Relaxed structures from a DFT study of these cases:
- W on Ga's site with added H near the interface of amorphous Al2O3 on β-Ga2O3(-201)
- W on Ga's site near the interface of amorphous Al2O3 on β-Ga2O3(-201)

They can include metastable forms and reference structures, such as a clean host or a free molecule. Learned potentials proposed many of the starting structures, and made any amorphous part.

A periodic cell (Al48Ga59HO162W, charge +2), relaxed in r2SCAN:
271
Lattice="10.5862 0 0 0.3246 10.5813 0 0 0 25.3893" pbc="T T T"
Al 0.466 9.944 0.007
Ga 5.983 8.68 0.111
Ga 3.688 6.661 0.189
Ga 9.89 2.274 0.32
Ga 7.842 0.143 0.404
Ga 1.693 4.253 0.396
O 3.376 4.862 0.835
O 5.449 6.949 0.802
O 0.991 2.701 1.096
O 6.218 4.017 1.147
O 0.398 5.526 1.073
O 7.604 9.088 1.053
O 4.773 9.938 1.109
O 9.604 0.478 1.179
O 3.886 1.903 1.223
O 8.391 6.138 1.159
O 6.659 1.423 1.266
O 2.628 7.678 1.294
O 10.496 8.497 1.314
O 1.858 10.431 1.311
O 8.844 3.38 1.435
Ga 6.469 5.882 2.004
Ga 4.359 3.754 2.05
Ga 3.229 9.269 2.134
Ga 2.089 1.596 2.186
Ga 1.04 7.178 2.21
Ga 8.7 8.028 2.171
Ga 5.096 0.777 2.378
Ga 7.281 2.893 2.453
Ga 9.389 4.953 2.457
Ga 10.852 10.118 2.61
O 4.951 5.299 3.135
O 2.805 3.172 3.187
O 7.136 7.353 3.162
O 3.324 0.373 3.277
O 5.51 2.521 3.309
O 7.674 4.637 3.349
O 9.903 6.716 3.257
O 2.074 6.042 3.44
O 1.504 8.838 3.404
O 0.646 1.08 3.502
O 4.271 8.219 3.468
O 9.282 9.44 3.469
O 6.451 10.264 3.533
O 8.312 1.766 3.602
O 10.524 3.953 3.588
Ga 3.798 6.499 3.926
Ga 1.677 4.349 3.979
Ga 6.002 8.531 3.991
Ga 7.806 0.092 4.139
Ga 9.999 2.275 4.092
Ga 3.186 0.53 5.091
Ga 5.384 2.649 5.143
Ga 9.757 6.88 5.114
Ga 7.562 4.777 5.182
Ga 1.351 8.937 5.212
O 4.853 0.988 5.728
O 9.27 5.209 5.73
O 0.86 7.26 5.745
O 7.058 3.1 5.751
O 1.571 4.426 5.912
O 6.448 5.992 5.947
O 3.673 6.632 5.856
O 5.864 8.717 5.891
O 2.98 9.513 5.9
O 7.683 0.261 5.989
O 2.008 1.626 6.028
O 9.825 2.425 5.959
O 4.31 3.878 5.993
O 8.628 8.053 5.957
O 10.779 10.135 6.008
Ga 0.342 1.153 6.947
Ga 4.162 8.308 6.904
Ga 6.274 10.47 6.92
Ga 8.063 2.027 6.988
W 2.69 3.235 6.999
Ga 10.209 4.144 7.004
Ga 4.938 5.431 6.979
Ga 1.938 6.266 6.954
Ga 7.097 7.492 6.98
Ga 9.227 9.56 7.019
H 2.405 10.114 7.229
O 9.294 0.759 8.004
O 6.524 1.43 7.989
O 0.868 2.789 7.973
O 8.719 3.542 8.03
O 3.207 5.058 7.972
O 0.396 5.613 7.981
O 5.327 7.14 7.99
O 2.583 7.754 7.975
O 7.48 9.225 7.991
O 4.761 9.873 7.96
O 2.036 10.481 8.11
O 3.731 2.175 8.233
O 5.931 4.313 8.234
O 8.13 6.397 8.211
O 10.319 8.479 8.225
Ga 5.485 2.653 8.842
Ga 7.602 4.761 8.844
Ga 9.812 6.807 8.811
Ga 3.397 0.424 8.894
Ga 1.407 8.818 8.875
Ga 9.187 0.916 9.881
Ga 0.779 3.041 9.868
Ga 2.981 5.18 9.87
Ga 5.17 7.279 9.873
Ga 7.338 9.379 9.867
O 0.349 1.307 10.317
O 2.498 3.475 10.352
O 4.677 5.601 10.428
O 6.872 7.69 10.415
O 9.042 9.803 10.399
O 5.826 0.015 10.583
O 8.02 2.128 10.611
O 10.205 4.251 10.598
O 1.814 6.386 10.62
O 3.989 8.485 10.6
O 3.112 0.659 10.656
O 5.279 2.778 10.665
O 7.47 4.904 10.69
O 9.677 6.995 10.661
O 1.261 9.114 10.663
Ga 1.333 0.301 11.671
Ga 6.474 1.538 11.673
Ga 3.521 2.444 11.688
Ga 8.659 3.671 11.674
Ga 5.697 4.552 11.732
Ga 0.254 5.781 11.693
Ga 7.886 6.642 11.726
Ga 2.454 7.889 11.703
Ga 10.07 8.745 11.687
Ga 4.644 9.997 11.69
O 1.962 1.847 12.613
O 10.686 10.307 12.619
O 4.721 1.18 12.718
O 6.922 3.299 12.735
O 4.117 3.982 12.656
O 6.322 6.082 12.707
O 8.527 8.18 12.667
O 2.874 9.631 12.682
O 7.521 0.438 12.812
O 9.727 2.572 12.788
O 1.313 4.687 12.813
O 9.123 5.419 12.764
O 0.693 7.55 12.785
O 5.699 8.903 12.824
O 3.474 6.851 12.933
Ga 9.204 0.917 13.369
Ga 0.808 3.031 13.408
Ga 7.373 9.354 13.442
Ga 2.96 5.169 13.476
Ga 5.162 7.278 13.494
Al 4.666 1.214 14.54
Al 6.884 3.389 14.55
Al 2.791 9.743 14.465
Al 9.134 5.506 14.603
Al 0.563 7.651 14.62
O 4.457 10.149 14.929
O 6.299 1.761 14.983
O 8.551 3.878 15.049
O 1.292 0.273 15.129
O 0.19 5.975 15.099
O 9.078 0.993 15.189
O 0.733 2.942 15.221
O 5.662 4.543 15.201
O 2.167 8.242 15.166
O 3.518 2.321 15.344
O 2.876 5.061 15.271
O 8.003 6.688 15.303
O 5.325 7.38 15.324
O 7.262 9.499 15.265
O 9.979 8.768 15.394
Al 6.431 6.08 15.934
Al 1.848 1.733 16.017
Al 7.295 0.693 16.131
Al 4.061 3.903 16.104
Al 9.631 2.75 16.221
Al 5.557 9.062 16.181
Al 10.49 10.366 16.183
Al 8.456 8.302 16.436
Al 1.351 5.159 16.455
O 7.96 2.283 17.042
Al 2.338 8.316 16.986
O 5.633 0.146 17.05
O 0.106 1.392 17.118
O 10.463 4.188 17.184
O 8.717 10.216 17.241
O 1.49 6.787 17.336
O 6.743 8.084 17.338
O 3.947 9.062 17.259
O 2.64 4.169 17.426
O 6.936 5.245 17.391
O 1.037 9.476 17.442
O 2.603 1.049 17.544
O 5.09 3.517 17.658
O 9.304 7.191 17.698
Al 4.088 0.154 17.921
Al 6.97 3.405 18.095
Al 1.075 0.442 18.286
Al 8.215 5.933 18.366
Al 3.806 4.111 18.721
Al 0.318 7.411 18.688
Al 7.786 0.523 18.836
Al 10.21 4.094 18.92
O 8.458 4.244 18.992
Al 6.622 8.258 19.117
O 6.622 1.903 19.159
O 10.695 5.739 19.551
O 2.103 7.903 19.605
O 4.367 0.437 19.668
O 4.172 5.557 19.656
O 7.48 6.794 19.72
O 4.92 8.331 19.715
O 7.538 9.62 19.715
O 0.463 2.858 19.849
O 9.14 0.676 19.898
O 10.299 8.576 19.919
O 1.166 0.165 19.952
O 3.49 2.93 19.995
Al 3.602 7.168 20.112
Al 5.213 2.056 20.273
Al 1.94 3.056 20.806
Al 1.232 9.098 20.837
Al 4.409 9.704 20.792
Al 10.53 1.265 20.897
Al 9.058 9.588 20.863
O 5.817 3.713 20.958
Al 5.033 5.293 21.327
Al 0.329 5.812 21.297
Al 7.989 6.482 21.391
O 1.665 4.647 21.658
O 9.248 5.23 21.843
O 4.082 6.85 21.802
O 2.909 9.414 21.762
O 1.573 1.812 21.944
O 8.648 8.019 21.919
O 10.603 10.229 21.925
O 5.403 1.468 21.974
O 0.914 7.312 21.995
O 6.409 6.231 22.075
O 5.528 9.309 22.096
O 9.5 2.201 22.239
O 8.145 10.527 22.33
Al 6.158 0.059 22.74
Al 5.614 3.134 22.743
O 4.298 4.405 22.762
Al 5.483 7.627 22.818
Al 8.899 3.73 22.888
Al 2.655 4.754 23.147
Al 9.265 0.638 23.201
O 7.2 3.701 23.481
Al 3.106 9.395 23.545
Al 1.744 1.709 23.66
Al 0.98 7.363 23.724
Al 8.626 8.295 23.66
O 6.921 7.956 23.995
O 3.055 0.517 24.096
O 2.072 3.396 24.138
O 2.182 6.107 24.225
O 9.867 7.044 24.239
O 4.264 8.135 24.196
O 1.532 8.94 24.268
O 0.245 1.028 24.362
O 5.272 2.422 24.399
O 9.758 4.13 24.422
O 9.413 9.728 24.412
O 6.202 10.495 24.505
O 8.262 1.678 24.684
Al 4.49 0.976 25.113
Al 6.824 2.881 25.115
Al 9.582 5.66 25.283

A periodic cell (Al48Ga59HO162W, net moment 2 μB), relaxed in r2SCAN:
271
Lattice="10.5862 0 0 0.3246 10.5813 0 0 0 25.3893" pbc="T T T"
Al 0.463 9.941 0.009
Ga 5.974 8.684 0.11
Ga 3.684 6.657 0.197
Ga 9.878 2.263 0.323
Ga 7.83 0.148 0.401
Ga 1.691 4.239 0.423
O 3.379 4.857 0.806
O 5.449 6.948 0.772
O 0.403 5.524 1.046
O 7.608 9.082 1.022
O 0.982 2.678 1.069
O 6.204 4.02 1.137
O 8.39 6.136 1.135
O 4.768 9.952 1.087
O 9.592 0.475 1.159
O 6.648 1.434 1.239
O 3.877 1.908 1.223
O 2.617 7.695 1.262
O 10.496 8.501 1.29
O 1.852 10.435 1.292
O 8.807 3.388 1.383
Ga 6.458 5.882 1.997
Ga 4.34 3.762 2.07
Ga 3.219 9.275 2.138
Ga 2.076 1.605 2.206
Ga 1.043 7.183 2.211
Ga 8.695 8.027 2.166
Ga 5.078 0.788 2.397
Ga 7.266 2.898 2.457
Ga 9.373 4.954 2.45
Ga 10.844 10.118 2.604
O 4.943 5.313 3.105
O 7.127 7.357 3.134
O 2.764 3.206 3.158
O 9.899 6.721 3.232
O 3.318 0.376 3.279
O 5.502 2.521 3.31
O 7.662 4.638 3.333
O 2.078 6.044 3.407
O 4.273 8.212 3.437
O 1.507 8.845 3.385
O 9.271 9.443 3.444
O 0.626 1.081 3.468
O 10.517 3.94 3.537
O 6.455 10.255 3.502
O 8.316 1.758 3.566
Ga 3.794 6.496 3.942
Ga 1.653 4.372 4.037
Ga 5.997 8.527 3.998
Ga 7.8 0.094 4.144
Ga 9.995 2.276 4.099
Ga 3.196 0.525 5.114
Ga 9.748 6.895 5.102
Ga 5.392 2.651 5.166
Ga 7.553 4.779 5.18
Ga 1.355 8.958 5.205
O 4.879 0.972 5.721
O 7.082 3.088 5.731
O 9.252 5.228 5.71
O 0.84 7.296 5.734
O 4.31 3.914 5.901
O 1.44 4.547 5.903
O 6.433 5.99 5.932
O 3.678 6.637 5.853
O 8.616 8.066 5.941
O 5.866 8.714 5.887
O 2.995 9.496 5.89
O 7.69 0.261 5.986
O 1.986 1.614 5.962
O 9.825 2.42 5.95
O 10.78 10.156 5.988
Ga 0.377 1.179 6.927
Ga 1.897 6.259 6.941
Ga 4.154 8.295 6.916
Ga 8.09 2.039 6.994
W 2.676 3.26 7.004
Ga 10.245 4.181 6.978
Ga 4.91 5.406 6.953
Ga 7.084 7.492 6.963
Ga 9.232 9.574 7
Ga 6.276 10.478 6.952
H 2.401 10.129 7.233
O 9.331 0.768 8
O 6.588 1.419 8.015
O 0.831 2.839 7.99
O 8.723 3.571 8.011
O 3.157 5.094 7.984
O 0.367 5.65 8.02
O 5.319 7.111 7.987
O 2.562 7.76 7.969
O 7.487 9.224 7.992
O 4.777 9.82 7.987
O 2.027 10.499 8.105
O 5.909 4.311 8.228
O 8.099 6.42 8.223
O 10.292 8.51 8.24
O 3.828 2.074 8.266
Ga 5.477 2.631 8.827
Ga 7.586 4.764 8.823
Ga 9.784 6.832 8.814
Ga 3.415 0.42 8.891
Ga 1.396 8.831 8.864
Ga 9.199 0.908 9.866
Ga 0.785 3.034 9.862
Ga 2.987 5.171 9.862
Ga 5.175 7.265 9.858
Ga 7.342 9.373 9.856
O 0.353 1.304 10.348
O 2.501 3.468 10.376
O 6.866 7.694 10.442
O 9.037 9.808 10.428
O 4.676 5.597 10.454
O 5.837 0.003 10.605
O 8.044 2.113 10.638
O 10.22 4.234 10.636
O 4 8.458 10.628
O 3.112 0.627 10.68
O 5.306 2.779 10.684
O 7.476 4.899 10.69
O 1.825 6.363 10.66
O 9.671 6.994 10.68
O 1.26 9.102 10.671
Ga 1.347 0.288 11.671
Ga 6.484 1.53 11.663
Ga 3.533 2.428 11.676
Ga 8.667 3.662 11.67
Ga 5.704 4.535 11.723
Ga 0.261 5.768 11.692
Ga 7.892 6.634 11.724
Ga 2.461 7.874 11.702
Ga 10.075 8.738 11.69
Ga 4.647 9.982 11.684
O 1.98 1.829 12.643
O 10.699 10.294 12.646
O 4.73 1.171 12.732
O 4.129 3.961 12.681
O 6.333 6.064 12.728
O 8.533 8.169 12.692
O 2.875 9.612 12.7
O 7.516 0.444 12.844
O 9.723 2.577 12.827
O 6.937 3.295 12.751
O 9.126 5.413 12.783
O 0.694 7.543 12.801
O 1.307 4.687 12.851
O 5.691 8.905 12.855
O 3.47 6.848 12.967
Ga 9.21 0.91 13.363
Ga 0.818 3.018 13.406
Ga 7.374 9.349 13.435
Ga 2.97 5.154 13.473
Ga 5.168 7.264 13.488
Al 4.669 1.213 14.535
Al 6.887 3.384 14.547
Al 2.795 9.733 14.468
Al 9.138 5.498 14.606
Al 0.566 7.643 14.616
O 6.297 1.762 15.009
O 4.455 10.154 14.956
O 8.546 3.875 15.082
O 0.189 5.973 15.122
O 1.295 0.257 15.152
O 9.082 0.99 15.197
O 0.739 2.931 15.232
O 5.665 4.533 15.217
O 2.167 8.236 15.18
O 2.881 5.054 15.279
O 8.011 6.679 15.323
O 5.331 7.374 15.332
O 7.266 9.494 15.271
O 3.524 2.313 15.362
O 9.987 8.759 15.405
Al 6.433 6.072 15.933
Al 1.854 1.726 16.02
Al 7.306 0.678 16.125
Al 4.063 3.899 16.106
Al 9.638 2.738 16.223
Al 5.564 9.055 16.179
Al 10.498 10.359 16.182
Al 8.46 8.297 16.433
Al 1.355 5.154 16.452
Al 2.341 8.309 16.988
O 5.646 0.133 17.069
O 0.108 1.383 17.129
O 7.972 2.259 17.075
O 10.47 4.181 17.192
O 8.726 10.204 17.241
O 1.5 6.779 17.349
O 6.75 8.081 17.344
O 3.95 9.053 17.268
O 2.641 4.163 17.436
O 6.93 5.244 17.402
O 1.038 9.463 17.456
O 2.605 1.041 17.552
O 5.091 3.511 17.669
O 9.309 7.189 17.705
Al 4.092 0.146 17.921
Al 6.972 3.403 18.101
Al 1.077 0.432 18.29
Al 8.211 5.939 18.368
Al 3.807 4.111 18.726
Al 0.322 7.416 18.689
Al 7.794 0.539 18.82
Al 10.214 4.1 18.924
O 8.461 4.25 18.996
Al 6.627 8.269 19.116
O 6.623 1.909 19.171
O 10.701 5.743 19.555
O 2.106 7.908 19.611
O 4.366 0.442 19.667
O 4.173 5.56 19.654
O 7.481 6.803 19.722
O 4.923 8.337 19.709
O 7.545 9.632 19.706
O 9.149 0.686 19.882
O 0.466 2.867 19.854
O 10.3 8.582 19.918
O 1.171 0.168 19.957
O 3.487 2.934 20.003
Al 3.608 7.174 20.109
Al 5.211 2.062 20.276
Al 1.939 3.063 20.818
Al 1.231 9.099 20.846
Al 4.411 9.709 20.792
Al 10.531 1.27 20.899
Al 9.057 9.602 20.861
O 5.815 3.718 20.959
Al 5.032 5.297 21.331
Al 0.328 5.819 21.302
Al 7.988 6.493 21.393
O 1.665 4.656 21.662
O 9.242 5.236 21.832
O 4.088 6.858 21.794
O 2.914 9.421 21.762
O 1.573 1.817 21.95
O 8.646 8.03 21.918
O 10.6 10.235 21.915
O 5.396 1.473 21.971
O 0.909 7.325 21.988
O 6.408 6.235 22.072
O 5.546 9.313 22.076
O 9.496 2.207 22.224
O 8.144 10.55 22.306
Al 6.161 0.066 22.736
Al 5.61 3.134 22.753
O 4.293 4.407 22.757
Al 5.484 7.639 22.819
Al 8.892 3.731 22.884
Al 9.259 0.645 23.204
Al 2.652 4.756 23.161
O 7.195 3.703 23.478
Al 3.106 9.407 23.55
Al 1.742 1.715 23.671
Al 0.982 7.37 23.722
Al 8.627 8.288 23.667
O 6.92 7.959 23.983
O 3.059 0.528 24.092
O 2.067 3.402 24.139
O 2.194 6.13 24.2
O 9.869 7.038 24.224
O 4.269 8.156 24.177
O 1.527 8.951 24.249
O 0.239 1.026 24.345
O 5.273 2.419 24.397
O 9.761 4.138 24.392
O 9.413 9.726 24.39
O 6.202 10.496 24.49
O 8.26 1.669 24.656
Al 4.494 0.972 25.132
Al 6.823 2.881 25.133
Al 9.586 5.653 25.275

A periodic cell (Al48Ga59HO162W, charge +1, net moment 1 μB), relaxed in r2SCAN:
271
Lattice="10.5862 0 0 0.3246 10.5813 0 0 0 25.3893" pbc="T T T"
Al 0.461 9.947 0.009
Ga 5.974 8.687 0.113
Ga 3.681 6.665 0.196
Ga 9.877 2.271 0.325
Ga 7.83 0.15 0.406
Ga 1.687 4.249 0.415
O 3.373 4.865 0.821
O 5.445 6.954 0.787
O 7.602 9.088 1.04
O 0.98 2.692 1.081
O 6.204 4.024 1.148
O 0.396 5.53 1.062
O 4.766 9.953 1.103
O 9.593 0.479 1.17
O 3.876 1.912 1.229
O 8.386 6.142 1.151
O 6.647 1.434 1.258
O 2.618 7.695 1.278
O 10.492 8.501 1.306
O 1.851 10.438 1.304
O 8.814 3.389 1.407
Ga 6.458 5.888 2.003
Ga 4.34 3.766 2.068
Ga 3.219 9.28 2.141
Ga 2.075 1.608 2.203
Ga 1.04 7.184 2.214
Ga 8.693 8.032 2.172
Ga 5.078 0.792 2.397
Ga 7.264 2.902 2.461
Ga 9.375 4.956 2.456
Ga 10.842 10.121 2.608
O 4.942 5.316 3.116
O 7.126 7.362 3.15
O 2.771 3.202 3.169
O 9.896 6.723 3.248
O 3.315 0.384 3.289
O 5.498 2.528 3.318
O 7.664 4.642 3.346
O 2.073 6.05 3.419
O 4.27 8.22 3.45
O 1.502 8.848 3.397
O 0.625 1.084 3.478
O 9.27 9.447 3.457
O 6.45 10.265 3.517
O 8.31 1.767 3.584
O 10.516 3.948 3.556
Ga 3.792 6.503 3.937
Ga 1.658 4.371 4.026
Ga 5.994 8.536 3.996
Ga 7.798 0.1 4.143
Ga 9.994 2.28 4.097
Ga 3.185 0.539 5.117
Ga 9.753 6.888 5.112
Ga 5.373 2.667 5.167
Ga 7.557 4.778 5.188
Ga 1.355 8.953 5.212
O 4.868 0.985 5.726
O 7.064 3.095 5.742
O 9.259 5.221 5.722
O 0.845 7.288 5.742
O 4.304 3.946 5.902
O 1.473 4.524 5.903
O 6.444 5.996 5.94
O 3.678 6.653 5.85
O 5.868 8.72 5.888
O 2.991 9.506 5.894
O 7.686 0.261 5.987
O 1.965 1.611 5.976
O 9.816 2.421 5.952
O 8.621 8.061 5.95
O 10.776 10.144 5.999
Ga 0.36 1.169 6.934
Ga 1.915 6.251 6.935
Ga 4.155 8.302 6.91
Ga 6.274 10.479 6.94
Ga 8.079 2.038 6.991
W 2.692 3.246 6.997
Ga 10.253 4.163 6.979
Ga 4.922 5.421 6.961
Ga 7.089 7.495 6.97
Ga 9.229 9.569 7.008
H 2.402 10.125 7.234
O 9.314 0.761 8.001
O 6.568 1.423 8.005
O 0.845 2.811 7.984
O 8.729 3.564 8.011
O 3.185 5.089 7.974
O 0.378 5.637 8.009
O 5.325 7.125 7.987
O 2.567 7.755 7.966
O 7.485 9.224 7.992
O 4.773 9.834 7.976
O 2.031 10.486 8.111
O 5.919 4.306 8.224
O 8.109 6.411 8.219
O 10.3 8.497 8.235
O 3.801 2.093 8.271
Ga 5.472 2.635 8.828
Ga 7.594 4.758 8.823
Ga 9.794 6.819 8.807
Ga 3.41 0.419 8.892
Ga 1.401 8.822 8.863
Ga 9.201 0.906 9.871
Ga 0.79 3.028 9.859
Ga 2.991 5.169 9.855
Ga 5.177 7.265 9.862
Ga 7.345 9.371 9.86
O 0.356 1.298 10.336
O 2.505 3.468 10.365
O 4.682 5.593 10.439
O 6.872 7.689 10.427
O 9.043 9.802 10.413
O 5.837 0.003 10.593
O 8.042 2.113 10.624
O 10.222 4.232 10.619
O 1.828 6.364 10.64
O 4.001 8.462 10.614
O 3.115 0.626 10.673
O 5.305 2.776 10.676
O 7.481 4.896 10.682
O 9.679 6.988 10.667
O 1.264 9.097 10.662
Ga 1.348 0.287 11.67
Ga 6.485 1.53 11.664
Ga 3.533 2.429 11.676
Ga 8.67 3.66 11.667
Ga 5.706 4.535 11.722
Ga 0.265 5.766 11.687
Ga 7.895 6.631 11.719
Ga 2.463 7.873 11.699
Ga 10.079 8.735 11.684
Ga 4.649 9.982 11.685
O 1.978 1.832 12.627
O 10.698 10.293 12.63
O 4.732 1.169 12.723
O 6.938 3.293 12.74
O 4.129 3.964 12.667
O 6.332 6.066 12.711
O 8.534 8.169 12.675
O 2.877 9.61 12.691
O 7.524 0.435 12.826
O 9.73 2.569 12.808
O 1.313 4.683 12.834
O 9.129 5.41 12.77
O 0.697 7.54 12.79
O 5.699 8.899 12.838
O 3.477 6.843 12.949
Ga 9.213 0.907 13.363
Ga 0.819 3.018 13.405
Ga 7.379 9.346 13.436
Ga 2.971 5.154 13.472
Ga 5.171 7.264 13.486
Al 4.672 1.21 14.534
Al 6.89 3.382 14.544
Al 2.797 9.732 14.465
Al 9.14 5.497 14.601
Al 0.568 7.642 14.614
O 4.46 10.147 14.941
O 6.302 1.758 14.994
O 1.298 0.259 15.139
O 8.553 3.872 15.065
O 0.193 5.97 15.109
O 9.084 0.986 15.19
O 0.74 2.931 15.225
O 5.668 4.533 15.207
O 2.17 8.233 15.172
O 2.883 5.053 15.273
O 8.011 6.679 15.31
O 5.333 7.372 15.324
O 7.268 9.492 15.265
O 3.526 2.312 15.352
O 9.987 8.759 15.397
Al 6.437 6.071 15.93
Al 1.855 1.724 16.017
Al 7.305 0.681 16.125
Al 4.066 3.897 16.104
Al 9.639 2.74 16.221
Al 5.563 9.055 16.177
Al 10.497 10.358 16.181
Al 8.461 8.296 16.433
Al 1.356 5.153 16.452
Al 2.342 8.308 16.985
O 5.643 0.136 17.059
O 0.11 1.383 17.122
O 7.969 2.266 17.06
O 10.47 4.18 17.187
O 8.725 10.206 17.239
O 1.498 6.78 17.344
O 6.749 8.08 17.34
O 3.951 9.053 17.261
O 2.644 4.164 17.43
O 6.936 5.242 17.395
O 1.04 9.465 17.449
O 2.607 1.04 17.547
O 5.093 3.513 17.663
O 9.309 7.188 17.701
Al 4.094 0.147 17.92
Al 6.973 3.402 18.096
Al 1.078 0.433 18.288
Al 8.214 5.935 18.367
Al 3.808 4.11 18.724
Al 0.322 7.413 18.689
Al 7.791 0.531 18.826
Al 10.214 4.096 18.921
O 8.461 4.246 18.993
Al 6.625 8.263 19.115
O 6.623 1.907 19.166
O 10.698 5.741 19.553
O 2.105 7.905 19.61
O 4.368 0.439 19.668
O 4.173 5.558 19.656
O 7.48 6.799 19.721
O 4.922 8.334 19.713
O 7.542 9.627 19.708
O 9.143 0.682 19.89
O 0.465 2.863 19.853
O 10.299 8.579 19.919
O 1.168 0.167 19.955
O 3.488 2.932 20
Al 3.605 7.171 20.111
Al 5.213 2.059 20.276
Al 1.939 3.061 20.814
Al 1.23 9.099 20.843
Al 4.409 9.707 20.793
Al 10.529 1.269 20.899
Al 9.056 9.597 20.862
O 5.816 3.716 20.963
Al 5.031 5.295 21.332
Al 0.327 5.816 21.3
Al 7.987 6.489 21.393
O 1.665 4.654 21.662
O 9.243 5.235 21.839
O 4.083 6.855 21.799
O 2.91 9.419 21.764
O 1.571 1.817 21.95
O 8.644 8.027 21.919
O 10.599 10.234 21.921
O 5.397 1.472 21.976
O 0.909 7.32 21.993
O 6.407 6.235 22.075
O 5.536 9.313 22.088
O 9.495 2.207 22.233
O 8.141 10.54 22.32
Al 6.157 0.064 22.742
Al 5.609 3.135 22.753
O 4.293 4.407 22.762
Al 5.481 7.635 22.82
Al 8.892 3.733 22.888
Al 9.259 0.644 23.204
Al 2.652 4.758 23.157
O 7.194 3.705 23.485
Al 3.103 9.405 23.55
Al 1.739 1.716 23.669
Al 0.978 7.37 23.724
Al 8.623 8.295 23.664
O 6.917 7.96 23.991
O 3.054 0.526 24.098
O 2.065 3.404 24.142
O 2.186 6.124 24.214
O 9.864 7.044 24.233
O 4.264 8.149 24.188
O 1.526 8.949 24.26
O 0.237 1.03 24.355
O 5.269 2.422 24.403
O 9.755 4.139 24.41
O 9.41 9.729 24.403
O 6.198 10.497 24.502
O 8.256 1.676 24.674
Al 4.488 0.977 25.13
Al 6.82 2.886 25.131
Al 9.579 5.66 25.282
